According to DFT-r2SCAN, monoclinic Na3Sr2SbO6 (space group C2/m) has a ρ_calc of 4.41 g/cm3, a decomposition energy (negative if stable) of 15 meV per atom and a cohesion energy of 4.40 eV atom⁻¹.
According to DFT-r2SCAN, ThSe (space group Fm-3m) has a ρ_calc of 9.84 g/cm3, a decomposition energy (negative if stable) of 8 meV per atom, a cohesion energy of 5.95 eV atom⁻¹ and a DOS at E_F of 0.72 per eV per atom. Measurements on ThSe (Fm-3m) find a density of 10.2 g/cm³ (NaCl type, X-ray density, X-ray diffraction).
According to DFT-PBEsol, triclinic zirconium tantalum chromium carbide Zr7Ta8CrC16 (space group P-1) has a ρ_calc of 10.47 g/cm3, a decomposition energy (negative if stable) of 47 meV per atom and a DOS at E_F of 0.28 per eV per atom.
At the DFT-r2SCAN level, NaCl-type VH shows a ρ_calc of 5.72 g/cm3, a decomposition energy (negative if stable) of 84 meV per atom, a cohesion energy of 3.70 eV atom⁻¹ and a DOS at E_F of 0.78 per eV per atom. In the lab, VH (phase not stated) shows a density of 5.4 g/cm³.
According to DFT-r2SCAN, orthorhombic zirconium cobalt nitride Zr4CoN2 (space group Cmcm) has a ρ_calc of 7.14 g/cm3, a decomposition energy (negative if stable) of 1 meV per atom, a cohesion energy of 6.54 eV atom⁻¹ and a DOS at E_F of 0.42 per eV per atom.
According to r²SCAN+rVV10, AgIn2AsSe2 (space group I-4m2) has a ρ_calc of 5.68 g/cm3, a decomposition energy (negative if stable) of 15 meV per atom and a cohesion energy of 3.26 eV atom⁻¹.
At the DFT-r2SCAN level, monoclinic BaGe(AsO4)2 (space group C2/m) shows a ρ_calc of 4.82 g/cm3, a decomposition energy (negative if stable) of -2 meV per atom and a cohesion energy of 4.76 eV atom⁻¹.
At the DFT-r2SCAN level, Ni4P8N (space group P1) (no spin) shows a ρ_calc of 4.75 g/cm3, a cohesion energy of 4.13 eV atom⁻¹ and a DOS at E_F of 0.252 per eV per atom.
According to DFT-r2SCAN, triclinic strontium silver hafnium oxide SrAgHf7O16 (space group P1) has a ρ_calc of 9.01 g/cm3, a decomposition energy (negative if stable) of 59 meV per atom and a cohesion energy of 7.21 eV atom⁻¹.
At the r²SCANh level, triclinic erbium bismuth scandium oxide ErBi17Sc6O36 (space group P1) (spin-restricted) shows a ρ_calc of 7.96 g/cm3.
At the DFT-r2SCAN level, BaLa2O4 (space group Fd-3m) shows a ρ_calc of 5.51 g/cm3, a decomposition energy (negative if stable) of 22 meV per atom and a cohesion energy of 6.45 eV atom⁻¹.
At the DFT-r2SCAN level, tetragonal sodium rhodium arsenide NaRh4As3 (space group P4/mmm) shows a ρ_calc of 8.20 g/cm3, a decomposition energy (negative if stable) of 9 meV per atom, a cohesion energy of 4.51 eV atom⁻¹ and a DOS at E_F of 0.24 per eV per atom.
At the r²SCAN+rVV10 level, Pb2SiS6 (space group Ibam) shows a ρ_calc of 4.14 g/cm3, a decomposition energy (negative if stable) of 337 meV per atom and a cohesion energy of 3.52 eV atom⁻¹.
At the DFT-r2SCAN level, orthorhombic Sc3PN (space group Pnma) shows a ρ_calc of 3.77 g/cm3, a decomposition energy (negative if stable) of 86 meV per atom, a cohesion energy of 5.56 eV atom⁻¹ and a DOS at E_F of 0.47 per eV per atom.
At the DFT-r2SCAN level, rhombohedral niobium carbide Nb3C2 (space group R-3m) shows a ρ_calc of 7.75 g/cm3, a cohesion energy of 7.54 eV atom⁻¹ and a DOS at E_F of 0.338 per eV per atom.
According to DFT-r2SCAN, monoclinic scandium titanium oxide ScTi2O5 (space group C2/c) has a ρ_calc of 4.12 g/cm3, a decomposition energy (negative if stable) of 17 meV per atom, a cohesion energy of 6.88 eV atom⁻¹ and a DOS at E_F of 0.19 per eV per atom.